Calculated properties

| Crystal | Symmetry | Method | Theoretical width of the largest electronic gap close to EF [eV] | Theoretical energy gap between occupied and unoccupied states [eV] | observed |
|---|---|---|---|---|---|
| PdPS | Pbcn | HISS | 2.333 | 2.333 | band gap 1.4 eV (single crystal, 300 to 450 K, thermal gap, twice the activation energy, resistivity vs temperature) |